Computed values

the reaction C2H4* + O* → CH2CH* + OH* on Rh(100)
functional: rev-vdW-DF2
remark: this method missed its lab check
activation energy relative to the separately adsorbed reactants: 1.07 eV